Simulation summary

Within PBE, Mg2ZrSnO6 in P4/mmm is found to have an electron effective mass m* of 0.25 m_0.
Within PBE, Zn3S2Te in I-4m2 is found to have an electron effective mass m* of 0.13 m_0.
SiSnGe2O8 in Cmmm was studied in PBEsol, where its electron effective mass m* equals 0.25 m_0.
Within PBE, WMoTe4 in P-6m2 is found to have an electron effective mass m* of 0.49 m_0.
Within LDA, SnGe3TeSe3 in Pm (+0.8% equibiaxial strain in (001)) (remark: doubtful) is found to have an electron effective mass m* of 0.22 m_0.
Within PBEsol, Al2CS in R3m (-3.6% biaxial strain in the (0001) plane) is found to have an electron effective mass m* of 0.30 m_0.
Within PBE, Al3In2Sc3N8 in Cm (+2.25% (010) biaxial strain, out-of-plane dimension fixed) (remark: doubtful) is found to have an electron effective mass m* of 1.45 m_0.
stannite-type GaZn2CuS4 (+2% [001] uniaxial strain, lateral dimensions fixed) was studied in PBE+D3(BJ), where its electron effective mass m* equals 0.15 m_0.
Within PBEsol, Al3Ga2YN6 in Cm is found to have an electron effective mass m* of 0.25 m_0.
Within LDA, Mg3SeTe2 in Imm2 is found to have an electron effective mass m* of 0.16 m_0.
beta-quartz silicon(IV) oxide (pressurized to 2.5 GPa) was studied in TPSS, where its electron effective mass m* equals 0.53 m_0. Experiment gives SiO2 (amorphous) an electron mass of 0.5 m_e (film, tunnelling effective mass, thermally grown thin oxide, Fowler-Nordheim tunnelling).
Within PBEsol+D3, Mg4Zn3O7 in R3m is found to have an electron effective mass m* of 0.30 m_0.
24R-SiC in R3m (+3% biaxial strain in the (0001) plane) was studied in GFN1-xTB (tight binding), where its electron effective mass m* equals 0.62 m_0. Measurements on unstrained SiC (phase not stated) find an electron mass of 0.6 m_e (mean value).
Within PBEsol, Ge2ZrSiO6 in P4/mmm is found to have an electron effective mass m* of 0.22 m_0.
In3ScN4 in Cm (+2.4% (001) biaxial strain, out-of-plane dimension fixed) was studied in PBEsol, where its electron effective mass m* equals 0.10 m_0.
Within r²SCAN+D3(BJ), Pb2CaI6 in P3m1 (+1.5% biaxial strain in the (0001) plane, other dimensions held) is found to have an electron effective mass m* of 0.39 m_0.
Within r2SCAN, SnSi3O8 in C2/m is found to have an electron effective mass m* of 0.39 m_0.
Al4AsP3 in P-43m was studied in PBE+D3(BJ), where its electron effective mass m* equals 0.29 m_0.
Within PBEsol+D3(BJ), GeSi2N4 in Cc (+1% equibiaxial strain in (001)) is found to have an electron effective mass m* of 0.49 m_0.
zinc silicon nitride in R3m (pressurized to 10 GPa) was studied in MS2 (remark: doubtful), where its electron effective mass m* equals 0.25 m_0.
SnCdO2 in P4/nmm (pressurized to 1 GPa) was studied in PBE+D3(BJ), where its electron effective mass m* equals 0.61 m_0.
Within PBE, ferroelectric lithium metaniobate in R3c (+1.5% equibiaxial strain in (0001)) (remark: doubtful) is found to have an electron effective mass m* of 1.12 m_0.
Within RPBE, Zn2MgO3 in Cmc2_1 (+1.5% shear deformation between [010] and [100]) is found to have an electron effective mass m* of 0.25 m_0.
NaBiSSe in I41md was studied in PBEsol, where its electron effective mass m* equals 0.11 m_0.
Within PBE, GaAl2N3 in P3m1 is found to have an electron effective mass m* of 0.27 m_0.
CdMgS2O8 in Amm2 was studied in PBEsol, where its electron effective mass m* equals 0.48 m_0.
Within PBE, PtNa2O3 in Fddd (-1% equibiaxial strain in (001)) (remark: doubtful) is found to have an electron effective mass m* of 1.76 m_0.
Within r2SCAN, ScCu2InO4 in C2/m (+3% uniaxial strain along [001]) is found to have an electron effective mass m* of 0.54 m_0.
Within PBEsol, matlockite (PbFCl) in P4/nmm (pressurized to 4 GPa) is found to have an electron effective mass m* of 0.39 m_0.
Within WC, Tl3AsS3 in R3m is found to have an electron effective mass m* of 0.30 m_0.
Within PBE+D3, BiSH in P4/nmm is found to have an electron effective mass m* of 0.17 m_0.
Within rev-vdW-DF2, ZnPbSe2 in P3m1 (remark: doubtful) is found to have an electron effective mass m* of 0.41 m_0.